* BSe (space group P-3m1): r2SCAN+rVV10 calculated electronic band gap 2.12 eV
* Lu0.125Bi0.875VO4 (space group I41/amd), disordered solid solution: hybrid DFT (HSE06) calculated electronic band gap 3.88 eV
* LaTi0.125Ga0.875O3 (space group Pnma), disordered solid solution: hybrid DFT (HSE06) calculated electronic band gap 2.39 eV
* chalcopyrite CdSiP2: DFT (r2SCAN) calculated electronic band gap 1.61 eV [experiment: band gap = 2.2 eV]